Computed values

## substrate-free Hf0.5Zr0.5O2 film with a thickness of 6 cation layers, cut parallel to the (001) plane of the polar Pca21 crystal, adsorbate-free, polar axis c, Hf and Zr ordered in alternate layers, +/− faces defined by the as-cleaved polarization
one-shot HSE06 on r2SCAN+rVV10 orbitals and geometries results
remark: not checked against measurements; the film left that phase as it relaxed, and what it became depends on the search; the k-mesh can miss a band edge
ionisation energy (polarization's positive face): 8.07 eV
ionisation energy (polarization's negative face): 8.12 eV
electron affinity (polarization's positive face): 2.79 eV
electron affinity (polarization's negative face): 2.84 eV
calculated band gap (counting any surface states): 5.28 eV

## freestanding Hf0.5Zr0.5O2 membrane with (-111) faces and 6 cation layers, derived from the monoclinic P21/c polymorph, Hf and Zr in alternate planes, bare, doped with 1 La for Hf and 1 interstitial H per 44 Å² cell, dopants in the middle layers
r2SCAN+rVV10 results
remark: not checked against measurements; the k-mesh can miss a band edge
ionisation energy (face with the higher vacuum level): 6.82 eV
ionisation energy (face with the lower vacuum level): 6.16 eV
electron affinity (face with the higher vacuum level): 3.46 eV
electron affinity (face with the lower vacuum level): 2.80 eV
calculated band gap (counting any surface states): 3.36 eV

## a free-standing (100) film of 8 cation layers cut from anatase (I41/amd) TiO2, 2×1 cell, with 7 HF taken up on each face per 72 Å² cell
r2SCAN+rVV10 results
remark: the same calculation in HSE06 missed its lab check; some molecules are loosely bound and turn easily; sensitive to the arrangement of H; the k-mesh can miss a band edge
ionisation energy (from the bulk band edge, mean of both faces): 8.47 eV

## a free-standing (101) film of 6 cation layers cut from polar orthorhombic (Pca21) HfO2, polar axis c, with 3 H2O taken up on each face and 1 × (H⁺ taken off on the positive face and H⁺ added on the negative face) per 36 Å² cell
one-shot HSE06 on r2SCAN+rVV10 orbitals and geometries results
remark: this method missed its lab check; sensitive to the arrangement of H; the k-mesh can miss a band edge
ionisation energy (from the bulk band edge, polarization's positive face): 6.14 eV
ionisation energy (from the bulk band edge, polarization's negative face): 6.33 eV

## substrate-free ZrO2 film with a thickness of 12 cation layers, cut parallel to the (001) plane of the polar Pca21 crystal, P along [001], double-sided H2O adsorption (2 per face) with 1 H⁺ removed at P+ and re-adsorbed at P−, all per 27 Å² cell
r2SCAN+rVV10 results
remark: not checked against measurements; sensitive to the arrangement of H; the k-mesh can miss a band edge
ionisation energy (polarization's positive face): 6.05 eV
ionisation energy (polarization's negative face): 5.11 eV
electron affinity (polarization's positive face): 2.14 eV
electron affinity (polarization's negative face): 1.20 eV
calculated band gap (counting any surface states): 3.91 eV

## (010)-oriented freestanding β-Ga2O3 (C2/m) film 3 cation layers thick, indices based on a 12.2 × 3.0 × 5.8 Å unit cell, bare surfaces
r2SCAN+rVV10 results
remark: not checked against measurements; the film left that phase as it relaxed, and what it became depends on the search; the k-mesh can miss a band edge
ionisation energy (mean of both faces): 7.81 eV
electron affinity (mean of both faces): 5.00 eV
calculated band gap (counting any surface states): 2.81 eV

## free-standing (0001) film of 6 cation layers cut from layered hexagonal (P63/mmc) ZnO, indices based on a 3.4 × 3.4 × 4.4 Å unit cell, bare surfaces
r2SCAN+rVV10 results
remark: not checked against measurements; the k-mesh can miss a band edge
ionisation energy (mean of both faces): 5.76 eV
electron affinity (mean of both faces): 4.14 eV
calculated band gap (counting any surface states): 1.63 eV

## slab model of the tetragonal Hf0.5Zr0.5O2 (101) surface (P42/nmc, free-standing, 6 cation layers), indexed on a 3.6 × 3.6 × 5.2 Å cell, Hf and Zr in alternate planes, bare, doped with 1 Ti for Hf per 45 Å² cell, dopants in the middle layers
r2SCAN+rVV10 results
remark: not checked against measurements; the k-mesh can miss a band edge
ionisation energy (mean of both faces): 7.14 eV
electron affinity (mean of both faces): 3.63 eV
calculated band gap (counting any surface states): 3.51 eV